formula & space group & system & method & net magnetic moment μ [μ_B/atom] \\
\hline
V2WS4Te2 & P3m1, No. 156 & lattice parameters set to Ta2WS4Te2 values & HSE06+D3(BJ) & 0.25 \\
CrIr3 & Pm-3m, No. 221 & -0.75% strain applied along the [111] axis & TPSS & 0.30 \\
MnPd5 & Cmmm, No. 65 & - & DFT-r2SCAN & 0.90 \\
Lu2IrCo & P4/mmm, No. 123 & lattice parameters set to Sc2IrCo values & WC & 0.07 \\